Simulation summary

Within PBEsol, ZrWGe in P6̄2m is found to have a second-order elastic constant C33 of 239.6 GPa, a second-order elastic constant C44 of 114.2 GPa, a Hill-averaged Poisson ratio of 0.312, a longitudinal sound velocity vl (polycrystalline) of 5.178 km s⁻¹, a polycrystalline transverse sound velocity of 2.708 km s⁻¹ and a θD^el of 350.5 K.
Cu3Au-type PdCu₃ was studied in rSCAN, where its DOS near EF (about ±0.2 eV) equals 0.363 states/eV per atom and its ⟨vF⟩ equals 7.308 10⁵ m/s.
Y2S3 in C2/c (on the lattice of Sc2S3) was studied in PBEsol, where its calculated lowest direct bandgap equals 0.896 eV. Experiment gives unstrained Y2S3 (monoclinic, P21/m) a band gap of 2.58 eV.
Within LDA, Mg2CdHgZnSe5 in Cm (on the lattice of Mg2CdHgZnS5) is found to have a calculated VBM–CBM gap of 1.2 eV.
Within optB86b-vdW, Li₂HgPbTe₄ in I4̄2m (remark: doubtful: it includes the strain energy of another functional's geometry) is found to have a ΔHf of -0.4 eV atom⁻¹.
Within WC+SOC, ordered Si₀.₅Ge₀.₁₂₅Sn₀.₃₇₅ in Cmm2 (+3% biaxial strain parallel to (001)) is found to have a calculated VBM–CBM gap of 0.0 eV.
Within HSE06, RbNiSe₂ in I4̄m2 is found to have a ΔHf of -0.5 eV atom⁻¹.
Cu₂ZnI₄ in I4̄2m was studied in GFN1-xTB (tight binding), where its wavenumber of the lowest-lying optical phonon at the Brillouin zone centre (negative if imaginary) equals 54.98 1/cm.
VWO5 in Amm2 was studied in r2SCAN, where its calculated VBM–CBM gap equals 0.0 eV.
Within HSE12s, Mn₂CoZn in P4mm (P = 5 GPa) (remark: doubtful) is found to have a volume of 15 A^3/atom.
Within rVV10, Ag₂HOCl in P4mm is found to have a wavenumber of the lowest-lying optical phonon at the Brillouin zone centre (negative if imaginary) of 26.66 1/cm.
Within r2SCAN, Si2GeAl in Cm is found to have a calculated density of 3.784 g/cm^3, an average nearest-neighbour interatomic distance of 2.471 angstrom, a unit cell dimension a of 5.594 angstrom, a lattice parameter b of 5.049 angstrom, a unit-cell parameter c of 5.533 angstrom and a β angle of the conventional unit cell of 119.0 °.